{"formula": "TaNbCl8", "sg": "P422", "xc": "DFT (LDA)", "remark": "doubtful: it includes the strain energy of another functional's geometry", "formation energy from the elements [eV per atom]": -1.5}
{"formula": "CdCO", "sg": "I212121", "case": "+3% biaxial strain in the (001) plane, other dimensions held", "xc": "DFT-PBEsol", "mean nearest-neighbour (NN) spacing [Å]": 1.686, "shortest C–neighbor distance in the first coordination shell [Å]": 1.431, "maximum distance from C to its first-shell neighbors [Å]": 1.431}
{"formula": "Sc5GaN6", "sg": "C2/m, no. 12", "xc": "vdW-DF", "electron effective mass m* [m_0]": 0.26}
{"formula": "Ni3Fe", "sg": "C2/m, no. 12", "xc": "WC", "net magnetization [μ_B/atom]": 1.1, "measured": "Ni3Fe (Cu3Au type, Pm-3m): saturation moment per atom = 1.2 μB (0 K, ordered state)"}
{"formula": "GeSi2", "sg": "P-3m1", "xc": "GW (G0W0 from PBE)", "calculated minimum direct band gap [eV]": 1.652}
{"formula": "PdSe", "sg": "Fm-3m", "xc": "PET-OMAD-S (machine-learned potential)", "isotropic shear modulus μ (Hill approximation) [GPa]": 25.16, "aggregate Young's modulus Y (VRH) [GPa]": 70.52, "stiffness matrix element C11 [GPa]": 245.4, "stiffness matrix element C12 [GPa]": 56.01, "stiffness matrix element C44 [GPa]": 5.65, "Poisson's ratio (Voigt–Reuss–Hill average)": 0.401}
{"formula": "SbNbTe4", "sg": "Imma, no. 74", "xc": "PET-OMAD-S (machine-learned potential)", "isotropic shear modulus μ (Hill approximation) [GPa]": 12.70, "aggregate Young's modulus Y (VRH) [GPa]": 32.48, "Poisson's ratio (Voigt–Reuss–Hill average)": 0.279, "isotropic aggregate V_P [km s⁻¹]": 2.517, "S-wave velocity of the polycrystalline material [km s⁻¹]": 1.394, "Debye characteristic temperature from elastic data [K]": 147.7}
{"formula": "GaBN2", "sg": "P3m1, no. 156", "xc": "GLLB-SC", "calculated E_gap [eV]": 4.5}
{"formula": "ScIn2GaO6", "sg": "R3", "case": "+3% biaxial strain in the (0001) plane", "xc": "DFT-PBE", "strain along the (0001) plane normal [%]": -2.545}
{"formula": "Mo3B", "sg": "Cmcm", "xc": "PET-OMat-S (machine-learned potential)", "formation energy from the elements [eV per atom]": -0.2}
{"formula": "Pb2HfNbO6", "sg": "P4/mmm, no. 123", "case": "pressurized to 9 GPa", "xc": "DFT-PBE", "mean atomic volume [Å³/atom]": 13}
{"formula": "Pb4GeSe3Te2", "sg": "Cm, no. 8", "xc": "DFT-PBE", "lowest optical-branch frequency at the BZ center (negative for an imaginary mode) [1/cm]": 29.53}
{"formula": "33R-SiC", "xc": "AM05", "electron effective mass m* [m_0]": 0.48, "measured": "SiC (α, wurtzite, P63mc): electron mass = 0.6 m_e"}
{"formula": "HfSiC2", "sg": "P63mc", "case": "-0.75% biaxial strain in the (0001) plane", "xc": "DFT-PBEsol", "energy difference ΔE with respect to the unstrained lattice [meV per atom]": 1.328, "avg. in-plane stress (+ = tension) [GPa]": -2.130}
{"formula": "HfOS", "sg": "P2_13, no. 198", "xc": "DFT-PBEsol", "remark": "without LO-TO splitting", "maximum zone-center phonon frequency (no LO-TO splitting) [1/cm]": 606}
{"formula": "WCoNiPdSi8", "sg": "R3m", "xc": "PET-OMat-S (machine-learned potential)", "formation energy from the elements [eV per atom]": -0.2}